Crystal	System	Method	Remark	Computed band gap (counting any defect levels) [eV]
Hf$_{0.5}$Zr$_{0.5}$O$_2$ in the monoclinic P21/c phase with cation-site fractions of 6.25% Gd and 6.25% Sc and a compensating O-site vacancy fraction of 3.12%	stress-free, one quasi-random Hf14Zr14Gd2Sc2O62 cell	HSE06 on r²SCAN+rVV10 geometries	not checked against measurements; 4f levels left out	5.2